With HSE, we obtain for defect complex of an oxygen vacancy and an added fluorine atom near the a-Al2O3/a-In3GaZn2O8 heterointerface (0.6 Å into the amorphous In3GaZn2O8 from interface 2) (remark: one site in one model) a total spin moment in charge state +1 of 0.00 μB, a shortest bond distance from the F atom, to a neighbouring Al, charge state +1 of 1.728 Å and an atomic charge of F in the intrinsic atomic orbital basis, charge state +1 of -0.51 e.
With HSE, we obtain for (CN)_Se in free-standing monolayer 2H-WSe2 (remark: such sites, shapes and spins missed their lab check) a total magnetic moment (spin only) in charge state +1 of 0.0 μB, a total magnetic moment (spin only) in charge state 0 of 1 μB and a total magnetic moment (spin only) in charge state -1 of 2 μB.
Calculations on Ge on Sn's site in free-standing monolayer SnO with HSE (remark: such sites, shapes and spins missed their lab check) yield a total magnetic moment (spin only) in charge state +2 of 0.0 μB, a d_NN(Ge–O), q = +2 of 1.75 Å, a q_Bader(Ge), charge state +2 of 2.46 e, a total magnetic moment (spin only) in charge state +1 of 1 μB, a d_NN(Ge–O), q = +1 of 1.83 Å and a q_Bader(Ge), charge state +1 of 1.80 e.
With RPBE-D3(0) on r2SCAN+rVV10 geometries, we obtain for a single H atom on a freestanding 1H-WS2 monolayer with one S vacancy in the top surface (where it lands from below) a total spin magnetic moment of 1 μB.
Calculations on near-interfacial V_O in an amorphous SiO2/InGaZnO4 bilayer, both layers amorphous (1.2 Å into the amorphous InGaZnO4 from interface 2, at a site bonded to 3 In) with HSE (remark: one site in one model) yield a total spin moment in charge state +2 of 0.00 μB and a R_min(In-In) across the vacancy (charge +2) of 3.72 Å.
With HSE, we obtain for interstitial H near the interface of SiO2 on Si0.75Ge0.25(001) strained to Si (5.4 Å into the amorphous SiO2 from interface 1, bonded to 1 O at charge +1, bonded to 1 Si at charge -1) (remark: one site in one model) a total spin moment in charge state 0 of 1 μB, an atomic charge of H in the intrinsic atomic orbital basis, charge state 0 of 0.01 e and a largest Hirshfeld-projected spin on any one atom, an H atom, charge state 0 of 0.86 μB.
With HSE, we obtain for substitutional Co on the Mo site in freestanding 2H-MoTe2 monolayer (remark: may be a broken-symmetry spin state; such sites, shapes and spins missed their lab check) a total magnetic moment (spin only) in charge state +2 of 1 μB, a total magnetic moment (spin only) in charge state 0 of 3 μB and a total magnetic moment (spin only) in charge state -2 of 1 μB.
With HSE, we obtain for an O vacancy–N complex near the amorphous Al2O3/bixbyite In2O3(001) interface (4.7 Å into the bixbyite In2O3 from interface 1) (remark: one site in one model) a total spin moment in charge state +1 of 0.00 μB, a shortest bond distance from the N atom, to a neighbouring O, charge state +1 of 1.556 Å and an atomic charge of N in the intrinsic atomic orbital basis, charge state +1 of -0.59 e.
With r²SCAN, we obtain for one extra Ca atom in amorphous SiC:H containing 42% H (charge +2, mean over cells' lowest sites) (remark: the glass is a bond-switching model) a total magnetic moment of 0 μB.
Calculations on H_i close to the Si(001)–Si3N4 boundary (0.3 Å into the Si from interface 2, bonded to 1 N at charge +1, bonded to 1 N at charge -1) with HSE (remark: one site in one model; the H stays a proton, with its electrons on the stack's own atoms) yield a total spin moment in charge state -1 of 0.00 μB, a shortest bond distance from the H atom, to a neighbouring N, charge state -1 of 1.008 Å and an atomic charge of H in the intrinsic atomic orbital basis, charge state -1 of 0.27 e.
Calculations on substitutional Hf on the S site in freestanding 2H-MoS2 monolayer with HSE (remark: such sites, shapes and spins missed their lab check) yield a total magnetic moment (spin only) in charge state +1 of 1 μB, a d_NN(Hf–S), q = +1 of 2.61 Å, a q_Bader(Hf), charge state +1 of 1.50 e, a total magnetic moment (spin only) in charge state 0 of 0.0 μB, a d_NN(Hf–Mo), q = 0 of 2.69 Å and a q_Bader(Hf), charge state 0 of 1.44 e.
Calculations on H_i close to the Si(001)–Si4O5N2 boundary (2.5 Å into the Si from interface 2, bonded to 2 Si at charge +1, bonded to 1 Si at charge -1) with HSE (remark: one site in one model; its depth differs with its charge) yield a total spin moment in charge state -1 of 0.00 μB, a shortest bond distance from the H atom, to a neighbouring Si, charge state -1 of 1.567 Å and an atomic charge of H in the intrinsic atomic orbital basis, charge state -1 of -0.19 e.
Calculations on interstitial O near the a-HfO2/a-In3GaZn2O8 interface (1.0 Å into the amorphous HfO2 from interface 1, bonded to 1 In + 2 O at charge +2, bonded to 1 Hf + 1 In + 1 Zn at charge -2) with HSE (remark: one site in one model) yield a total spin moment in charge state -2 of 0.00 μB, a shortest bond distance from the O atom, to a neighbouring Zn, charge state -2 of 1.955 Å and an atomic charge of O in the intrinsic atomic orbital basis, charge state -2 of -0.98 e.
With HSE, we obtain for near-interfacial V_O in an amorphous HfO2/Al2O3 bilayer, both layers amorphous (4.1 Å into the amorphous HfO2 from interface 2, at a site bonded to 3 Hf) (remark: one site in one model) a total spin moment in charge state +1 of 1 μB, a R_min(Hf-Hf) across the vacancy (charge +1) of 4.12 Å and a largest Hirshfeld-projected spin on any one atom, an Hf atom, charge state +1 of 0.41 μB.
With HSE, we obtain for near-interfacial V_O in an amorphous Al2O3/InGa3Zn2O8 bilayer, both layers amorphous (0.3 Å into the amorphous InGa3Zn2O8 from interface 1, at a site bonded to 1 Al + 1 Ga + 1 Zn) (remark: one site in one model) a total spin moment in charge state +2 of 0.00 μB and a smallest Ga-Al spacing across the vacancy for defect charge +2 of 3.52 Å.
Calculations on interstitial C near SiO2 on the (0001) and (000-1) faces of 4H-SiC (0.9 Å into the amorphous SiO2 from interface 2, the C face, (000-1), of 4H-SiC against SiO2, bonded to 2 O + 1 Si at charge +1, bonded to 2 O + 2 Si at charge -2) with HSE (remark: one site in one model; the defect moves or rebonds away from this site; its depth differs with its charge) yield a total spin moment in charge state -1 of 1 μB, a shortest bond distance from the C atom, to a neighbouring O, charge state -1 of 1.333 Å, an atomic charge of C in the intrinsic atomic orbital basis, charge state -1 of 0.04 e and a largest Hirshfeld-projected spin on any one atom, an C atom, charge state -1 of 0.53 μB.
Calculations on a Ga dangling bond (backed by two Sb and one O) with added H near the interface of Al2O3 on Ga-terminated GaSb(001) (0.0 Å into the GaSb from interface 1, the upper cation-terminated (001) face of GaSb against Al2O3) with HSE (remark: one site in one model) yield a total spin moment in charge state 0 of 0.00 μB.
With HSE, we obtain for near-interfacial V_O in an amorphous HfO2/In2O3 bilayer, both layers amorphous (6.5 Å into the amorphous In2O3 from interface 2, at a site bonded to 4 In) (remark: one site in one model) a total spin moment in charge state +2 of 0.00 μB and a R_min(In-In) across the vacancy (charge +2) of 3.31 Å.
With HSE, we obtain for C on S's site in free-standing monolayer 1T-PtS2 (remark: such sites, shapes and spins missed their lab check) a total magnetic moment (spin only) in charge state +1 of 1 μB, a d_NN(C–Pt), q = +1 of 1.96 Å, a q_Bader(C), charge state +1 of -0.20 e, a total magnetic moment (spin only) in charge state 0 of 0.0 μB, a d_NN(C–Pt), q = 0 of 2.01 Å and a q_Bader(C), charge state 0 of -0.23 e.
Calculations on an O vacancy with added N near the interface of amorphous HfO2 on amorphous InGaZn4O7 (0.6 Å into the amorphous InGaZn4O7 from interface 1) with HSE (remark: one site in one model) yield a total spin moment in charge state +1 of 0.00 μB, a shortest bond distance from the N atom, to a neighbouring O, charge state +1 of 1.507 Å and an atomic charge of N in the intrinsic atomic orbital basis, charge state +1 of -0.73 e.
Calculations on P-for-S substitution in a suspended 2H Janus WSSe monolayer with HSE (remark: such sites, shapes and spins missed their lab check) yield a total magnetic moment (spin only) in charge state +1 of 0.0 μB, a d_NN(P–W), q = +1 of 2.34 Å, a q_Bader(P), charge state +1 of -0.49 e, a total magnetic moment (spin only) in charge state 0 of 1 μB, a d_NN(P–W), q = 0 of 2.38 Å and a q_Bader(P), charge state 0 of -0.51 e.
With HSE, we obtain for an N vacancy with added S near the interface of SiO2 on Si3N4 (1.1 Å into the amorphous SiO2 from interface 1) (remark: one site in one model) a total spin moment in charge state -1 of 0.00 μB, a shortest bond distance from the S atom, to a neighbouring Si, charge state -1 of 2.067 Å and an atomic charge of S in the intrinsic atomic orbital basis, charge state -1 of -0.43 e.
Calculations on V_S near the interface of amorphous HfO2 deposited on monolayer MoS2 (1.5 Å into the monolayer MoS2 from interface 2, at a site bonded to 3 Mo) with HSE06+D3(BJ) (remark: one site in one model) yield a total spin moment in charge state -2 of 2 μB, a R_min(Mo-Mo) across the vacancy (charge -2) of 3.15 Å and a largest Hirshfeld-projected spin on any one atom, an Mo atom, charge state -2 of 0.68 μB.
Calculations on a Si dangling bond (backed by three O) with added SH near the interface of SiO2 on Si(001) (3.1 Å into the amorphous SiO2 from interface 1) with HSE (remark: one site in one model) yield a total spin moment in charge state 0 of 0.00 μB.
With HSE, we obtain for a vacancy of B beside a vacancy of N in free-standing monolayer h-BN (remark: such sites, shapes and spins missed their lab check) a total magnetic moment (spin only) in charge state +1 of 1 μB, a total magnetic moment (spin only) in charge state 0 of 0.0 μB, a total magnetic moment (spin only) in charge state -1 of 1 μB and a total magnetic moment (spin only) in charge state -2 of 0.0 μB.
With HSE, we obtain for a single Sb atom adsorbed on a free-standing buckled antimonene monolayer (remark: such sites, shapes and spins missed their lab check) a total magnetic moment (spin only) in charge state +1 of 0.0 μB, a total magnetic moment (spin only) in charge state 0 of 1 μB and a total magnetic moment (spin only) in charge state -1 of 0.0 μB.
Calculations on an N dangling bond bonded to three Ga, close to the interface of SiO2 on polar GaN faces (1.0 Å from the SiO2/N-face GaN(000-1) interface (interface 2), on the GaN side) with HSE (remark: one site in one model) yield a total spin moment in charge state 0 of 1 μB, a shortest bond distance from the N atom, to a neighbouring Ga, charge state 0 of 1.92 Å, an atomic charge of N in the intrinsic atomic orbital basis, charge state 0 of -0.57 e and a largest Hirshfeld-projected spin on any one atom, an N atom, charge state 0 of 0.76 μB.
With HSE, we obtain for the H interstitial near the interfaces of a Hf0.5Zr0.5O2/SiO2/Si(001) gate stack (1.0 Å into the Si from interface 1, the upper (001) face of Si against SiO2, bonded to 2 Si at charge +1, bonded to 1 Si at charge -1) (remark: one site in one model) a total spin moment in charge state 0 of 1 μB, a shortest bond distance from the H atom, to a neighbouring Si, charge state 0 of 1.553 Å, an atomic charge of H in the intrinsic atomic orbital basis, charge state 0 of -0.18 e and a largest Hirshfeld-projected spin on any one atom, an Si atom, charge state 0 of 0.27 μB.
Calculations on near-interfacial V_O in an amorphous HfO2/InGaZnO4 bilayer, both layers amorphous (2.4 Å into the amorphous InGaZnO4 from interface 1, at a site bonded to 1 Ga + 2 In + 1 Zn) with HSE (remark: one site in one model) yield a total spin moment in charge state +1 of 1 μB, a smallest Zn-In spacing across the vacancy for defect charge +1 of 3.10 Å and a largest Hirshfeld-projected spin on any one atom, an In atom, charge state +1 of 0.43 μB.
Calculations on one N atom on free-standing pristine monolayer 1H-WS2 (at its deepest site) with HSE06-D3(BJ) on r2SCAN+rVV10 geometries (remark: a lower state that displaces an atom of the sheet isn't counted) yield a total spin magnetic moment of 1 μB and a theoretical Γ–Γ electronic gap with 81 membrane atoms per supercell of 2.20 eV.
With HSE, we obtain for a missing germanium atom near the interface of pseudomorphic Si0.75Ge0.25 on Si(001) (4.9 Å into the Si0.75Ge0.25 from interface 1, at a site bonded to 1 Ge + 3 Si) (remark: one site in one model) a total spin moment in charge state 0 of 0.00 μB and a R_min(Si-Si) across the vacancy (charge 0) of 2.96 Å.
With HSE, we obtain for Ta substitutional at the Hf site of freestanding single-layer 1T-HfSe2 (remark: such sites, shapes and spins missed their lab check) a total magnetic moment (spin only) in charge state -1 of 2 μB, a d_NN(Ta–Se), q = -1 of 2.64 Å, a q_Bader(Ta), charge state -1 of 1.72 e, a total magnetic moment (spin only) in charge state -2 of 3 μB, a d_NN(Ta–Se), q = -2 of 2.67 Å and a q_Bader(Ta), charge state -2 of 1.63 e.